DFT results

At the DFT-PBEsol level, neutral v$_{Hf}$ in a sheet of HfVS$_2$Se$_2$ (supercell size: 36 atoms) shows a distance between the outermost atomic planes of 3.264 angstrom, an avg. 1NN radial relaxation around the defect (+ outward, − inward) of -0.064 angstrom and a largest host-atom relaxation distance of 0.357 angstrom.
At the DFT-PBEsol level, a neutral Ga vacancy in GaAlSe3 [R3c] (30-atom cell, from the pure elements) (remark: doubtful) shows a defect formation energy of 3.4 eV.
At the DFT-r2SCAN level, MnV$_2$WO$_8$ [Cmmm] shows a total magnetic moment per atom of 0.6 μ_B/atom.
According to DFT-HSE06, P$_{Mg}$ in güggenite (MgCu$_2$O$_3$) (12.5% P-doped) has a density of states within about 0.4 eV of the Fermi energy of 0.306 states/eV per atom.
At the DFT-HSE06 level, TiNbMo$_4$Ru$_2$ (11$\bar{2}$0) [R$\bar{3}$m] (film thickness 6.6 Å) shows an E$_{vac}$ − E$_F$ of 4.6 eV.
According to DFT-HSE06, Cd$_{Cu}$ in CuAl$_2$Se$_3$I [Cm] (25% Cd-doped) has a calculated largest energy gap near the Fermi level of 2.159 eV and a calculated gap between the highest occupied and lowest unoccupied levels of 0.000 eV.
According to DFT-r2SCAN, Ta3W5 [R32] has a mean atomic volume of 17 Å³ per atom.
At the HISS level, KNa$_2$Sb (110) [Fm$\bar{3}$m] (film thickness 10.9 Å) shows an ionization energy of 3.5 eV.
According to DFT-PBEsol, CaRu$_4$Sn$_6$ [I$\bar{4}$2m] has an enthalpy of formation of -0.3 eV atom⁻¹.
At the DFT-PBEsol level, ZrMoO5 [C2/c] shows a conduction-band effective mass of 0.96 mₑ.
According to DFT-PBEsol, Co$_2$Pd$_5$Ni$_5$ [C2/m] has a density of states within about 0.4 eV of the Fermi energy of 1.280 states/eV per atom, a spin polarisation near the Fermi level of -59.22 % and a highest spin moment of any atom of 1.932 Bohr magnetons.
According to DFT-PBEsol, a slab cut parallel to the (100) plane of RbCaSb (thickness: approx. 11 Å) has a lattice parameter along the a axis of 5.327 angstrom, a b of 8.388 angstrom, a mean nearest-neighbour distance of 3.231 angstrom and a distance between the outermost atomic planes of 7.848 angstrom.